Computed values

## α-Al2O3 in R-3c, Hf on Al's site next to Si on Al's site, charge -2, atom: Hf with 6 O at 1.98 to 2.24 Å, part of the defect
HSE06 ΔSCF on r2SCAN geometries results
remark: such values missed their lab check, which had only other elements; the frozen core may make Hf's shifts 10 to 20% too large; less sure, as charge may have moved towards the hole
core-level Hf 4f binding-energy shift (relative to Hf on Al's site at charge +1): -3.00 eV

## the transition state of the gas-phase ligand exchange Ti(N(CH3)2)4 + BCl3 → Ti(N(CH3)2)3Cl + BCl2N(CH3)2, singlet path
ωB97X-D3(BJ) results
Ti-N distance (breaking bond): 2.62 Å
Ti-N Mayer bond order (breaking bond): 0.12
B-Cl distance (breaking bond): 2.35 Å
B-Cl Mayer bond order (breaking bond): 0.38
Ti-Cl distance (forming bond): 2.37 Å
Ti-Cl Mayer bond order (forming bond): 0.82

## Pd at the symmetric [1-100] tilt grain boundary with (11-21) boundary plane in hcp Ru, one solute atom per 0.84 nm²
RPBE results
remark: the same calculation in r2SCAN missed its lab check
segregation energy from a substitutional site in bulk Ru (negative if bound) (most stable site): -0.25 eV

## amorphous In-Zn oxide (In:Zn = 1:2), O atom (bonded to 1 In and 3 Zn; 3.66 Å from the defect) at interstitial H (charge +1; as a hydroxyl; nearest metals Zn at 2.2 Å, In at 2.5 Å, In at 2.7 Å, Zn at 2.8 Å and Zn at 2.9 Å)
r2SCAN meta-GGA results
remark: such values missed their lab check; a learned potential made the glass
quadrupole coupling C_Q of ¹⁷O: -2.05 MHz
field-gradient asymmetry η: 0.83

## amorphous ternary oxide containing indium and zinc in a mole ratio of 2 to 1, In atom (bonded to 4 O and 1 H; to 6 O without the defect; 1.92 Å from the defect) at interstitial H (charge -1; as H on metal; nearest metals In at 1.9 Å, In at 1.9 Å, In at 2.5 Å, In at 3.1 Å and In at 3.4 Å)
HSE06 on r2SCAN geometries results
remark: such values missed their lab check, which had only other elements; a learned potential made the glass; the structure isn't a minimum in HSE06; usually not the lowest form at this charge; includes a lasting rearrangement of the glass
quadrupole coupling C_Q of ¹¹⁵In: 228 MHz

## H3PO4-promoted aqueous hydrolysis of the Si-Si bond of Si(SiH3)3-SiH3 (Si cluster model), 3 further explicit waters, etchant at 1 mol/L, associative path
ωB97M-V/C-PCM//B3LYP-D4 results
remark: this method missed its lab check; in ωB97M-V/SMD it lies below a neighboring minimum, so is no barrier from that side
Gibbs energy of the first transition state relative to the separated reactants (Si-O forms and 2 H transfers, 25 °C): 162.0 kJ/mol
Gibbs energy of the third transition state relative to the separated reactants (2 H transfers, 25 °C): 170.2 kJ/mol

## monoclinic ZrO2 in P21/c, C on O's site next to Hf on Zr's site, charge -1, spin 1/2, on the O site with 4 Zr at a mean 2.21 Å, about C1 symmetry, nucleus: O with 2 Zr at 2.05 to 2.06 Å and 1 Hf at 2.16 Å, 2.95 Å from the atom with the most spin
PBEsol on HSE06 geometries results
remark: this charge is never the stable one
isotropic ¹⁷O hyperfine coupling a: -5.41 MHz
axial ¹⁷O hyperfine coupling b (A∥ = a + 2b): -3.73 MHz
quadrupole coupling eQVzz/h of ¹⁷O: -0.52 MHz
net spin on the atom (in its Voronoi cell): 0.025 electrons

## O-site F dopant in amorphous InGaZnO (In/Ga/Zn = 1/3/2), mean over sites
HISS results
remark: a learned potential made the glass; not checked against measurements; a lower hop is often missed; one hop doesn't show how mobile it is; the sites that gave a value needn't be typical
lowest single-hop barrier (charge +1, F moves to another place): 1.72 eV

## 8-formula-unit rutile TiO2 cell containing 1 Zn in place of Ti and 1 more in interstitial positions, lowest arrangement found, stress-free, space group P1, the ideal rutile cell's axes a ≤ b, single domain at 0 K and fixed strain
DFT (PBEsol) results
remark: the same calculation in r2SCAN+rVV10 missed its lab check; functionals give different forms of the rutile cell; functionals disagree on whether it's polar; the cell is polar, so this may be a frozen ferroelectric's response; undoped rutile TiO2 comes out much too soft
permittivity between fields of ±1 MV/cm (along c): 49.7
polarization induced by 1 MV/cm (along c, in the stiffer sense): 4.26 μC/cm²
energy density stored at 1 MV/cm (along c, in the stiffer sense): 2.12 J/cm³
polarization induced by 1 MV/cm (along c, in the softer sense): 4.37 μC/cm²
energy density stored at 1 MV/cm (along c, in the softer sense): 2.18 J/cm³

## O vacancy near the interface of SiO2 on Si-strained Si0.75Ge0.25(001), 2.0 Å into the amorphous SiO2 from interface 1, total charge 0, reaction: Si-Si + HF → Si-F + H-Si
r2SCAN+rVV10 + transition-state theory with a kT/h prefactor results
remark: one path at one site in one model; may include a change elsewhere in the stack; not checked against measurements
log10 of the zero-point-corrected forward rate per second (at 125 °C): 1.4
log10 of the zero-point-corrected forward rate per second (at 400 °C): 6.3
log10 of the zero-point-corrected reverse rate per second (at 125 °C): -17.5
log10 of the zero-point-corrected reverse rate per second (at 400 °C): -4.9

## amorphous ternary oxide containing gallium and zinc in a mole ratio of 2 to 1, O atom (of a hydroxyl; neighbours Ga at 1.92 Å (which has 4 O), Ga at 1.94 Å (5 O); H at 0.990 Å; 0.99 Å from the defect) at interstitial H (charge +1; as a hydroxyl; nearest metals Ga at 2.4 Å, Ga at 2.4 Å, Ga at 2.6 Å, Ga at 2.9 Å and Ga at 2.9 Å)
r2SCAN ΔSCF results
remark: a learned potential made the glass; includes a lasting rearrangement of the glass; without the cell's charged background, about 0.2 eV higher per unit of positive charge
core-level O 1s binding-energy shift (relative to its element's mean in the defect-free film): 1.43 eV

## wurtzite ZnO in P63mc, Cu on Zn's site next to a vacancy of O, charge 0, spin 1/2, about Cs symmetry
PBEsol on HSE06 geometries results
remark: this charge is never the stable one; not a gapped ground state in this method
net spin on all the Cu atoms: 0.46 electrons
net spin on all the O atoms: 0.38 electrons
net spin on all the Zn atoms: 0.17 electrons